First-principles data

At the HISS level, a sheet of Ga6Se5S [Cm] (2 layers) shows a calculated electronic band gap of 2.80 eV.
According to DFT (PBEsol), BaTa2O6 [C2/m] has a polycrystalline shear wave velocity of 2.502 km s⁻¹ and an elastic Debye temperature θ_D of 333.4 K.